Simulation summary

DFT (PBEsol) predicts that indium at the coincidence-lattice interface of copper (111) with the oxygen-terminated (0001) face of α-quartz SiO₂ (interfacial solute density of one atom per 0.66 nm², 4:1 surface cells in coincidence at 0°, SiO₂ side strained by 2.8% and 2.8%) (remark: the same calculation in r2SCAN missed its lab check; an idealized interface, with no sites tried inside the SiO2; the conductor would break within itself first; the bare oxygen-rich face may have a lower form) has a Rice-Wang embrittlement energy per solute atom, signed negative for embrittlers and positive for cohesion enhancers, solute ending up on the Cu fracture surface of -0.54 eV.

RPBE predicts that Cu at the coincidence interface of Al(111) with Al2-terminated α-Al2O3(0001) (one solute atom per 0.83 nm², matched at 3:1 surface cells, rotated by 30°, Al2O3 strained by 2.8% and 2.8%) (remark: the same calculation in r2SCAN missed its lab check; an idealized interface, with no sites tried inside the Al2O3; the interface's composition is only metastable; the fracture surfaces are metastable; the conductor would break within itself first) has a Rice-Wang ΔW_sep per solute, solute retained on the cleaved Al₂O₃ surface (< 0 embrittling) of 0.33 eV.

DFT (PBEsol) gives Mg replacing Ni at the (110) twin boundary in NiSi with the MnP structure (0.68 nm² per solute atom) (remark: not checked against measurements; the fracture surfaces are metastable) a solute-induced change in the work of separation per solute atom in the Rice-Wang model, lowest-energy site on either fracture surface (negative = embrittling) of -2.48 eV.

DFT (PBEsol) gives interstitial C at the coincidence interface of tetragonal WSi2(110) with Ti-terminated TiN(111) (one solute atom per 0.71 nm², matched at 4:9 surface cells, rotated by 0.2°, TiN strained by 1.2% and 0.4%) (remark: the same calculation in r2SCAN missed its lab check; an idealized interface, with no sites tried inside the TiN; the conductor would break within itself first) a Rice-Wang ΔW_sep per solute, solute retained on the cleaved TiN surface (< 0 embrittling) of -0.77 eV.

r2SCAN meta-GGA predicts that interstitial nitrogen at the (310)[001] Σ5 symmetric tilt grain boundary of fluorite NiSi₂ (0.92 nm² per solute atom) (remark: not checked against measurements; the fracture surfaces are metastable; the cut leaves faces that lie above the crystal's plain ones) has a solute-induced change in the work of separation per solute atom in the Rice-Wang model, lowest-energy site on either fracture surface (negative = embrittling) of -0.70 eV, a change in the Griffith work of interfacial separation due to the solute (most stable site on either fracture surface) of -0.12 J m⁻² and a solute segregation energy to the free surface of NiSi₂, interstitial bulk reference, most favourable site on either fracture surface (negative favours segregation) of -2.50 eV.

RPBE+D4 gives Cl substituting for Sc at the coincidence interface of Al3Sc(111) with two sheets of graphene (one solute atom per 0.87 nm², matched at 3:16 surface cells, rotated by 30°, graphene strained by 1.8% and 1.8%) (remark: the same calculation in r2SCAN missed its lab check; an idealized interface, with no sites tried inside the graphene) a Rice-Wang ΔW_sep per solute, solute retained on the cleaved Al₃Sc surface (< 0 embrittling) of -0.42 eV.

DFT (PBEsol) predicts that phosphorus at the coincidence-lattice interface between the (110) face of Mo and the (001) face of TiN (interfacial solute density of one atom per 0.84 nm², 12:10 surface cells in coincidence at 26.2°, TiN side strained by -1.9% and -4.1%) (remark: the same calculation in r2SCAN missed its lab check; an idealized interface, with no sites tried inside the TiN; the fracture surfaces are metastable) has a Rice-Wang ΔW_sep per solute, solute retained on the cleaved TiN surface (< 0 embrittling) of 3.33 eV.

RPBE predicts that Ni at the coincidence heterointerface of Cu(111) on Si-terminated 3C-SiC(111) (interfacial solute density of one atom per 0.72 nm², 13:9 surface cells in coincidence at 13.9°, SiC side strained by -1.4% and -1.4%) (remark: the same calculation in r2SCAN missed its lab check; an idealized interface, with no sites tried inside the SiC; the conductor would break within itself first; includes a transfer of charge that parted faces wouldn't have) has a Rice-Wang ΔW_sep per solute, solute retained on the cleaved SiC surface (< 0 embrittling) of 0.19 eV.

RPBE gives Ti substituting for Rh at the Σ3 (112)[1-10] symmetric tilt grain boundary in CsCl-type RhAl (one solute atom per 0.87 nm²) (remark: not checked against measurements) a solute-induced change in the work of separation per solute atom in the Rice-Wang model, lowest-energy site on either fracture surface (negative = embrittling) of -0.60 eV.

r2SCAN meta-GGA predicts that Cl substituting for Ni at the Σ5 (210)[001] symmetric tilt grain boundary in CsCl-type NiAl (one solute atom per 0.73 nm²) (remark: not checked against measurements; a lower, rearranged form isn't counted; the host has moments that may be an artifact) has a solute-induced change in the work of separation per solute atom in the Rice-Wang model, lowest-energy site on either fracture surface (negative = embrittling) of -4.82 eV, a change in the Griffith work of interfacial separation due to the solute (most stable site on either fracture surface) of -1.05 J m⁻² and a solute segregation energy to the free surface of NiAl, substitutional bulk reference, most favourable site on either fracture surface (negative favours segregation) of -6.25 eV.

DFT (PBEsol) gives interstitial N at the coincidence interface of Pnma NiSi(010) with Ta-terminated WC-type TaN(0001) (interfacial solute density of one atom per 1.42 nm², 5:19 surface cells in coincidence at 7.4°, TaN side strained by 3.5% and -3%) (remark: the same calculation in r2SCAN missed its lab check; an idealized interface, with no sites tried inside the TaN; the conductor would break within itself first) a Rice-Wang ΔW_sep per solute, solute retained on the cleaved NiSi surface (< 0 embrittling) of 0.62 eV.

RPBE predicts that Ru segregant at the Σ3 (112)[1-10] STGB in bcc Mo (0.73 nm² per solute atom) (remark: only its sign in r2SCAN was checked against measurements) has a solute-induced change in the work of separation per solute atom in the Rice-Wang model, lowest-energy site on either fracture surface (negative = embrittling) of -0.32 eV.

RPBE gives Mo at the coincidence interface of Ru(0001) with N-terminated TiN(111) (one solute atom per 1.01 nm², matched at 16:13 surface cells, rotated by 13.9°, TiN strained by 0.3% and 0.3%) (remark: the same calculation in r2SCAN missed its lab check; an idealized interface, with no sites tried inside the TiN) a Rice-Wang ΔW_sep per solute, solute retained on the cleaved TiN surface (< 0 embrittling) of 0.47 eV.

DFT (PBEsol) gives interfacial N in the Cu(111)/Ti-TiN(111) coincidence interface (Ti-terminated TiN) (interfacial solute density of one atom per 0.66 nm², 4:3 surface cells in coincidence at 30°, TiN side strained by -2.4% and -2.4%) (remark: the same calculation in r2SCAN missed its lab check; an idealized interface, with no sites tried inside the TiN; the conductor would break within itself first) a Rice-Wang embrittlement energy per solute atom, signed negative for embrittlers and positive for cohesion enhancers, solute ending up on the Cu fracture surface of 2.31 eV.

RPBE gives Zn at the coincidence interface between Cu(111) and bcc Ta(110) (Γ = 1/0.78 atoms/nm², 14:10 interface supercell, twisted by 10.2°, Ta lattice strained 3.1% and -2.7%) (remark: the same calculation in r2SCAN missed its lab check; an idealized interface, with no sites tried inside the Ta; the conductor would break within itself first) a Rice-Wang embrittlement energy per solute atom, signed negative for embrittlers and positive for cohesion enhancers, solute ending up on the Ta fracture surface of -0.05 eV.

r2SCAN meta-GGA predicts that Zn solute at the Σ13 (31-40)/[0001] symmetrical tilt grain boundary of hcp Ru (0.83 nm² per solute atom) (remark: only its sign was checked against measurements; the host has moments that may be an artifact) has a change in ideal work of separation per segregant atom, Rice-Wang thermodynamic model, segregant remaining at its as-fractured site (negative if embrittling) of -0.96 eV and a change in ideal work of separation per area, solute remaining where cleavage leaves it of -0.19 J m⁻².